DFT results

monoclinic HfO2, interstitial ruthenium, charge -1, spin 1/2, about C1 symmetry, nucleus: O with 3 Hf at 2.03 to 2.12 Å, 2.85 Å from the atom with the most spin
functional: HSE06
remark: this charge is never the stable one
isotropic ¹⁷O hyperfine coupling a: -17.4 MHz
axial ¹⁷O hyperfine coupling b (A∥ = a + 2b): -6.01 MHz
quadrupole coupling eQVzz/h of ¹⁷O: -0.74 MHz
field-gradient asymmetry η: 0.86
net spin on the atom (in its Voronoi cell): 0.047 electrons
net s spin on the atom (in its PAW sphere): 0.002 electrons

Si2N2O (space group Cmc21), vacancy of Si, charge -1, spin 1/2, about C1 symmetry, nucleus: O with 2 Si at 1.63 Å, 2.59 Å from the atom with the most spin
functional: r2SCAN on HSE06 geometries
remark: this charge is never the stable one; in a test radical the isotropic part was over 25% off the all-electron value
isotropic ¹⁷O hyperfine coupling a: -11.2 MHz
axial ¹⁷O hyperfine coupling b (A∥ = a + 2b): -9.42 MHz

quartz (SiO2) (space group P3_221), interstitial carbon, charge +1, spin 1/2, about C1 symmetry, nucleus: O with 1 C at 1.17 Å, part of the defect and with the most spin
functional: HSE06
remark: a lower, rearranged state exists
isotropic ¹⁷O hyperfine coupling a: -29.0 MHz
axial ¹⁷O hyperfine coupling b (A∥ = a + 2b): -78.3 MHz
quadrupole coupling eQVzz/h of ¹⁷O: -3.98 MHz
field-gradient asymmetry η: 0.46
net spin on the atom (in its Voronoi cell): 0.456 electrons
net s spin on the atom (in its PAW sphere): 0.006 electrons

α-quartz GeO2 (space group P3121), vacancy of O next to a vacancy of O, charge +1, spin 1/2, about C1 symmetry, nucleus: O with 2 Ge at 1.73 to 1.78 Å, 1.78 Å from the atom with the most spin, the higher in isotropic coupling's size of 2 such
functional: PBEsol on HSE06 geometries
remark: this charge is never the stable one
isotropic ¹⁷O hyperfine coupling a: -70.4 MHz
axial ¹⁷O hyperfine coupling b (A∥ = a + 2b): -7.91 MHz
quadrupole coupling eQVzz/h of ¹⁷O: -7.22 MHz
net spin on the atom (in its Voronoi cell): 0.055 electrons

HfSiO4 (space group I41/amd), Si on Hf's site, charge +1, spin 1/2, about C1 symmetry, nucleus: O with 1 Si at 1.63 Å and 2 Hf at 2.13 to 2.23 Å, 2.67 Å from the atom with the most spin
functional: PBEsol on HSE06 geometries
remark: a lower, rearranged state exists
isotropic ¹⁷O hyperfine coupling a: -3.52 MHz
axial ¹⁷O hyperfine coupling b (A∥ = a + 2b): -8.61 MHz
quadrupole coupling eQVzz/h of ¹⁷O: -2.33 MHz
net spin on the atom (in its Voronoi cell): 0.053 electrons

antiferrodistortive TiSrO3, titanium-site copper, charge -2, spin 1/2, about C1 symmetry, nucleus: O with 2 Ti at 1.93 to 2.03 Å and 2 Sr at 2.67 to 2.69 Å, 5.86 Å from the atom with the most spin
functional: DD-PBE0 on HSE06 geometries
remark: some of the distortion may be the host's own
isotropic ¹⁷O hyperfine coupling a: -3.14 MHz
axial ¹⁷O hyperfine coupling b (A∥ = a + 2b): -0.67 MHz
quadrupole coupling eQVzz/h of ¹⁷O: -1.10 MHz
net spin on the atom (in its Voronoi cell): 0.004 electrons

ZnGaInO4 (space group P2/m), complex of an oxygen interstitial and gallium-site silicon, Ga and Zn ordered in rows, charge 0, spin 1/2, about C1 symmetry, nucleus: O with 2 Ga at 1.82 to 2.11 Å and 2 Zn at 1.98 to 2.00 Å, 2.53 Å from the atom with the most spin
functional: DD-PBE0 on HSE06 geometries
remark: this charge is never the stable one
isotropic ¹⁷O hyperfine coupling a: -12.6 MHz
axial ¹⁷O hyperfine coupling b (A∥ = a + 2b): -3.31 MHz
quadrupole coupling eQVzz/h of ¹⁷O: -2.18 MHz
net spin on the atom (in its Voronoi cell): 0.018 electrons

monoclinic Ga2O3, complex of a missing oxygen atom and oxygen-site nitrogen, charge +2, spin 1/2, on the O site with 4 Ga at a mean 2.01 Å and the O site with 3 Ga at a mean 1.87 Å, about C1 symmetry, nucleus: O with 3 Ga at 1.84 to 1.96 Å, 2.96 Å from the atom with the most spin
functional: HSE06
isotropic ¹⁷O hyperfine coupling a: -4.47 MHz
axial ¹⁷O hyperfine coupling b (A∥ = a + 2b): -4.23 MHz
quadrupole coupling eQVzz/h of ¹⁷O: 6.14 MHz
field-gradient asymmetry η: 0.03
net spin on the atom (in its Voronoi cell): 0.023 electrons
net s spin on the atom (in its PAW sphere): 0.001 electrons